First-principles data

| Formula | Symmetry | Case | Functional | Remark | Result |
|---|---|---|---|---|---|
| trigonal HfN₃TiZr | P3m1 | neutral v_{N} (next to 3 Hf and 3 Zr), 24-atom cell, μi = μi(pure element) | PET-MAD-S 1.6 (machine-learned potential) | - | defect formation enthalpy ΔHf 3.21 eV |
| CdCo2Sb2P6O24 | R-3 | - | PBE | - | ρ 3.790 g/cm³; mean nearest-neighbour (NN) spacing 1.616 angstrom; unit-cell parameter a 8.477 angstrom; c lattice constant 22.04 angstrom; average distance between Co and its 6 nearest neighbours 2.011 angstrom |
| RbNiCl3 | P63/mmc | - | HSE06 | - | theoretical band gap 4.15 eV |
| rhombohedral GeSi₃ | R3m | neutral Geᵢ, +1% biaxial strain in the (0001) plane (cubic {111}), 52-atom supercell, Si-rich conditions | PBE | doubtful: it includes the strain energy of another functional's geometry | defect formation enthalpy ΔHf 3.83 eV |